First-principles data

Ruddlesden–Popper Sr3Ti2O7 (I4/mmm), W substituting for Ti, 1 in 4; DFT (PBEsol); a 3.906 angstrom; c lattice constant 20.37 angstrom; mean distance between the dopant and its 6 nearest neighbours 1.956 angstrom; atomic volume change ΔΩ/Ω0 1.385 %
triclinic RbICl (P-1), Ba(Rb) defect, substituted fraction x = 1/10; r²SCAN+D3(BJ)-ATM; substitution energy E_sub -2.22 eV
Zr2Pt3S5Se5 (P3m1), neutral Se interstitial, 45-atom cell, from the pure elements; r²SCAN+rVV10; formation energy E_f 1.77 eV
HCuOF (P21/c); vdW-DF-C09; calculated highest occupied to lowest unoccupied eigenvalue gap 0.387 eV
tetragonal Ba2La4Sb3O2 (I4/mmm), (101) slab, d_slab = 4.8 Å; hybrid DFT (HSE06); average DOS within approximately ±0.2 eV of the Fermi level 0.888 states/eV per atom
monoclinic MgPd2Cu (C2/m); DFT (PBEsol); a 5.872 angstrom; unit-cell edge length b 5.875 angstrom; c lattice constant 7.131 angstrom
rhombohedral Pb3CdSe3Te (R3m), neutral Te(Se) defect (site 1 of 3), 32-atom supercell; DFT (r2SCAN); average outward displacement of the defect's nearest neighbors 0.089 angstrom; maximum atomic displacement in the host lattice 0.103 angstrom
tetragonal Ti3Au5 (P4/mmm), (110) slab, d_slab = 4.8 Å; HISS (remark: doubtful); vacuum work function 4.38 eV
trigonal Ti6In2N (P-3m1), (10-10) slab, d_slab = 20.4 Å; HSE12s; average DOS within approximately ±0.2 eV of the Fermi level 0.846 states/eV per atom
LaAg2Zn (R-3m); DFT (PBEsol); average DOS within approximately ±0.4 eV of the Fermi level 0.658 states/eV per atom
tetragonal Ta3W4 (I4/mmm); DFT (PBEsol); bulk modulus 269 GPa
tetragonal HfZr2Cu (P4/mmm); MACE-MPA-0 (machine-learned potential); Hill-averaged shear modulus GH 40.83 GPa; Young's modulus E in the Hill approximation 108.8 GPa; C11 162.3 GPa; C12 61.30 GPa; C13 96.77 GPa; C33 137.9 GPa
La2InGa (P4/mmm), (110) surface, 5.4 Å film; MS-PBEl (remark: doubtful: it includes the strain energy of another functional's geometry); surface energy σ 0.78 J m-2
tetragonal LaRu2SiAs (I4mm), (100) slab, d_slab = 6.3 Å; PET-OMAD-S (machine-learned potential); surface energy σ 1.81 J m-2
V6PtGa (Pm-3); hybrid DFT (HSE06); average DOS within approximately ±0.4 eV of the Fermi level 0.697 states/eV per atom
cubic V6CrGe (Pm-3), neutral v(V) defect, 32-atom supercell; DFT (r2SCAN); average outward displacement of the defect's nearest neighbors -0.012 angstrom; maximum atomic displacement in the host lattice 0.252 angstrom